Calculated properties

Crystal  Symmetry  Functional  Result
Y4Ag3In2  C2/m, no. 12  r2SCAN  interband contribution to ε2 at 0.5 eV 48; interband contribution to ε2 at 0.75 eV 38; interband contribution to ε2 at 1 eV 34; interband contribution to ε2 at 1.25 eV 30; interband contribution to ε2 at 1.5 eV 23; interband contribution to ε2 at 2 eV 17
Sr2SnGeN  P21/m, no. 11  r2SCAN+rVV10  interband contribution to ε2 at 0.5 eV 1.4; interband contribution to ε2 at 0.75 eV 3.8; interband contribution to ε2 at 1 eV 5.9; interband contribution to ε2 at 1.25 eV 7.2; interband contribution to ε2 at 1.5 eV 5.3; interband contribution to ε2 at 2 eV 11
Ag4Zn3Ga  P4/mmm, no. 123  r2SCAN  interband contribution to ε2 at 0.5 eV 71; interband contribution to ε2 at 0.75 eV 33; interband contribution to ε2 at 1 eV 22; interband contribution to ε2 at 1.25 eV 19; interband contribution to ε2 at 1.5 eV 20; interband contribution to ε2 at 2 eV 14
ZrPdAgZn  F-43m, no. 216  r2SCAN  interband contribution to ε2 at 3 eV 10; interband contribution to ε2 at 5 eV 12
Sr3Ir2Zn4  C2/m, no. 12  r2SCAN  interband contribution to ε2 at 0.5 eV 68; interband contribution to ε2 at 0.75 eV 34; interband contribution to ε2 at 1 eV 26; interband contribution to ε2 at 1.25 eV 23; interband contribution to ε2 at 1.5 eV 20; interband contribution to ε2 at 2 eV 15
Sc2Cu3Ga4  Cmce, no. 64  r2SCAN  interband contribution to ε2 at 0.5 eV 120; interband contribution to ε2 at 0.75 eV 59; interband contribution to ε2 at 1 eV 39; interband contribution to ε2 at 1.25 eV 34; interband contribution to ε2 at 1.5 eV 23; interband contribution to ε2 at 2 eV 15
YPd12Bi3  P4/mmm, no. 123  r2SCAN  interband contribution to ε2 at 3 eV 13; interband contribution to ε2 at 5 eV 8.0
CaNiRhAs2  I-4m2, no. 119  r2SCAN  interband contribution to ε2 at 0.5 eV 63; interband contribution to ε2 at 0.75 eV 34; interband contribution to ε2 at 1 eV 16; interband contribution to ε2 at 1.25 eV 14; interband contribution to ε2 at 1.5 eV 14; interband contribution to ε2 at 2 eV 14
Ca2Rh4PdSb3  P-4m2  r2SCAN  interband contribution to ε2 at 0.5 eV 51; interband contribution to ε2 at 0.75 eV 36; interband contribution to ε2 at 1 eV 33; interband contribution to ε2 at 1.25 eV 30; interband contribution to ε2 at 1.5 eV 23; interband contribution to ε2 at 2 eV 14
LiLa2Rh4P3  P-4m2  r2SCAN  interband contribution to ε2 at 3 eV 15; interband contribution to ε2 at 5 eV 8.5
RhGa  P213, no. 198  r2SCAN  interband contribution to ε2 at 3 eV 14; interband contribution to ε2 at 5 eV 6.8
TaIr2  C2/m  r2SCAN  interband contribution to ε2 at 0.5 eV 52; interband contribution to ε2 at 0.75 eV 40; interband contribution to ε2 at 1 eV 38; interband contribution to ε2 at 1.25 eV 30; interband contribution to ε2 at 1.5 eV 27; interband contribution to ε2 at 2 eV 30
GeTe2  Ibam, no. 72  r2SCAN+rVV10  interband contribution to ε2 at 3 eV 5.9; interband contribution to ε2 at 5 eV 10
ScAgGa  C2/m, no. 12  r2SCAN  interband contribution to ε2 at 3 eV 11; interband contribution to ε2 at 5 eV 9.5
LaPdGa3Ge  I4mm  r2SCAN  interband contribution to ε2 at 3 eV 15; interband contribution to ε2 at 5 eV 6.8
YNi4Al8  I4/mmm, no. 139  r2SCAN  interband contribution to ε2 at 0.5 eV 59; interband contribution to ε2 at 0.75 eV 45; interband contribution to ε2 at 1 eV 38; interband contribution to ε2 at 1.25 eV 32; interband contribution to ε2 at 1.5 eV 22; interband contribution to ε2 at 2 eV 16
BaRh2Zn3  P6/mmm, no. 191  r2SCAN  interband contribution to ε2 at 0.5 eV 47; interband contribution to ε2 at 0.75 eV 35; interband contribution to ε2 at 1 eV 28; interband contribution to ε2 at 1.25 eV 27; interband contribution to ε2 at 1.5 eV 18; interband contribution to ε2 at 2 eV 14
EuMn2O5  Pbam, no. 55  r2SCAN+U  interband contribution to ε2 at 0.5 eV 2.4; interband contribution to ε2 at 0.75 eV 2.2; interband contribution to ε2 at 1 eV 1.7; interband contribution to ε2 at 1.25 eV 1.1; interband contribution to ε2 at 1.5 eV 0.89; interband contribution to ε2 at 2 eV 1.9
Sr2Au3Ga6  P-62m  r2SCAN  interband contribution to ε2 at 3 eV 12; interband contribution to ε2 at 5 eV 5.1
V2PtN  R-3m, no. 166  r2SCAN  interband contribution to ε2 at 3 eV 17; interband contribution to ε2 at 5 eV 9.1
BaPd3Si  Imma, no. 74  r2SCAN  interband contribution to ε2 at 0.5 eV 28; interband contribution to ε2 at 0.75 eV 20; interband contribution to ε2 at 1 eV 17; interband contribution to ε2 at 1.25 eV 14; interband contribution to ε2 at 1.5 eV 15; interband contribution to ε2 at 2 eV 18
PdPtZn4  C2/m, no. 12  r2SCAN  interband contribution to ε2 at 3 eV 9.4; interband contribution to ε2 at 5 eV 6.7
Hf2NbIr  P4/mmm, no. 123  r2SCAN  interband contribution to ε2 at 0.5 eV 87; interband contribution to ε2 at 0.75 eV 58; interband contribution to ε2 at 1 eV 48; interband contribution to ε2 at 1.25 eV 39; interband contribution to ε2 at 1.5 eV 27; interband contribution to ε2 at 2 eV 16
Ti4BN2  Cmcm, no. 63  r2SCAN  interband contribution to ε2 at 3 eV 14; interband contribution to ε2 at 5 eV 8.8
HfTa3C2  P-3m1, no. 164  r2SCAN  interband contribution to ε2 at 3 eV 14; interband contribution to ε2 at 5 eV 12
Y4AsS2  C2/m, no. 12  r2SCAN  interband contribution to ε2 at 3 eV 7.3; interband contribution to ε2 at 5 eV 5.2
Sc4Rh12P  Im-3m, no. 229  r2SCAN  interband contribution to ε2 at 0.5 eV 87; interband contribution to ε2 at 0.75 eV 62; interband contribution to ε2 at 1 eV 57; interband contribution to ε2 at 1.25 eV 37; interband contribution to ε2 at 1.5 eV 28; interband contribution to ε2 at 2 eV 20
Ga8As7N  F-43m, no. 216  r2SCAN  interband contribution to ε2 at 0.5 eV 1.7; interband contribution to ε2 at 0.75 eV 3.1; interband contribution to ε2 at 1 eV 1.9; interband contribution to ε2 at 1.25 eV 1.7; interband contribution to ε2 at 1.5 eV 2.0; interband contribution to ε2 at 2 eV 2.8
Zr2SeS2  C2/c, no. 15  r2SCAN  interband contribution to ε2 at 3 eV 5.6; interband contribution to ε2 at 5 eV 7.1
CrIrO4  Cmmm, no. 65  r2SCAN+U  interband contribution to ε2 at 0.5 eV 7.2; interband contribution to ε2 at 0.75 eV 12; interband contribution to ε2 at 1 eV 10; interband contribution to ε2 at 1.25 eV 13; interband contribution to ε2 at 1.5 eV 7.9; interband contribution to ε2 at 2 eV 4.9
SrCaMg  P4/nmm, no. 129  r2SCAN  interband contribution to ε2 at 3 eV 1.4; interband contribution to ε2 at 5 eV 2.6
NaYPd6O8  Pm-3, no. 200  r2SCAN  interband contribution to ε2 at 0.5 eV 15; interband contribution to ε2 at 0.75 eV 7.1; interband contribution to ε2 at 1 eV 7.0; interband contribution to ε2 at 1.25 eV 14; interband contribution to ε2 at 1.5 eV 11; interband contribution to ε2 at 2 eV 11